Crystal	Symmetry	System	Theory	Remark	Result
a-InGaZnO (In:Ga:Zn = 2:1:3)	-	O vacancy holding one H (charge 0; with one electron trapped on metals)	DFT (r2SCAN)	not checked against measurements; a learned potential made the glass; such forms are almost never the stable ones; most sites may ionize in a larger cell; some sites aren't minima in HSE06; some sites have a separate and much higher structure than the next lower charge's	total In, Ga and H hyperfine broadening of the ESR signal (1σ), average of 10 sites 235.1 mT; SD of the complete ESR hyperfine pattern from In, Ga and H (minimum of 10 sites) 18.9 mT; highest root-mean-square width of the overall ESR hyperfine envelope from In, Ga and H nuclei among 10 sites 519.3 mT; 1σ spread over 10 sites in the rms width of the full EPR spectrum due to In, Ga and H hyperfine splittings 175.6 mT
rutile germanium dioxide	P42/mnm, No. 136	Si–vacancy complex (Si_{Ge}–Va_{O}), charge +2, C2v symmetry, local vibrational mode: the only one, mainly a stretch of O-Si	RPBE at r2SCAN's lattice	its lab check passed, but had no case like this	vibrational frequency in the harmonic approximation 936 1/cm
β-silicon nitride	P63/m, No. 176	P–Ti complex (P_{Si}–Ti_{Si}), charge -2, C1 symmetry, local vibrational mode: the only one found about its light atoms, mostly of atoms other than the defect's P, in a phonon gap	DFT (r2SCAN)	its lab check passed, but had no case like this	harmonic ¹⁴N → ¹⁵N isotope shift for an N atom 1.74 Å from the defect P atom -13.2 1/cm
amorphous oxide of In and Zn in the atomic ratio 1:2	-	O atom (bonded to 4 Zn; 2.98 Å from the defect) at an O vacancy (charge +2; the missing O was bonded to 4 Zn; nearest metals Zn at 2.0 Å, Zn at 2.4 Å, Zn at 2.8 Å, Zn at 2.8 Å and Zn at 3.1 Å)	LAK on r2SCAN geometries	such values missed their lab check; a learned potential made the glass; includes a lasting rearrangement of the glass	C_Q (e²qQ/h) of ¹⁷O 1.84 MHz